We ran HSE06 ΔSCF on r2SCAN+rVV10 geometries on a C atom (in C5H5F3O2; bonded to 2 C and O) of reacted trifluoroacetylacetone (enol) (turned into C6H8F3O2 (with CH3 from the slab, on Si)) on α-cristobalite SiO2(101) slab terminated by 2.4 Me3SiO and 2.4 OH groups per nm² of surface (adsorbed at a surface density of 0.61 × 10¹⁴ per cm²) (remark: its lab check passed, but had no case like this; one of several forms of this termination; other products may be lower) and found that its C 1s core-level binding energy (CLBE, from the surface's pre-adsorption vacuum level, aligned to one measured peak) is 291.45 eV. When a C atom (in a molecule with no bond to the surface; bonded to 2 O and C) of intact adsorbed CF3COOH on Si(100)-(2×1), with one OH and one H on each dimer, and every OH on the same side of the row (coverage 0.85 per nm²) is calculated with r2SCAN ΔSCF on r2SCAN+rVV10 geometries (remark: the surface is metastable, as it has a lower form; at best metastable, as a reacted form is lower; less sure, as electrons probably drifted into a level that the hole pulls down; a charge-transfer final state, so the main line may lie higher), the C 1s core-level binding energy (CLBE, from the surface's pre-adsorption vacuum level, aligned to one measured peak) is 293.08 eV. We ran HSE06 ΔSCF on r2SCAN+rVV10 geometries on a C atom (in C2H6ClSi; bonded to 3 H and Si; one of 2 alike) of reacted SiMe2Cl2 (split into C2H6ClSi (on Hf and O) and Cl (on Hf)) on bare monoclinic HfO2(-111) (coverage 0.76 per nm²) (remark: its lab check passed, but had no case like this; other products may be lower) and found that its C 1s core-level binding energy (CLBE, from the surface's pre-adsorption vacuum level, aligned to one measured peak) is 289.82 eV.